orthorhombic Pb2 S1 Se1 [No. 31], (100)-oriented surface, 6.4 Å film / LDA / ionization potential: 4.73 eV